Computed values

* elementary step HCOOH* → HCO* + OH* over Ru(0001) in the presence of 4.9 preadsorbed C₂H₅ species per nm², lateral cell area: 1.02 nm²: r²SCAN+rVV10//rev-vdW-DF2 (remark: the same calculation in rev-vdW-DF2 missed its lab check on clean surfaces' barriers; the layer has a lower arrangement that the search missed; the search may have missed a lower arrangement of the layer; any barrier to entering the layer is left out) energy of the transition state relative to the gas-phase reactant -0.63 eV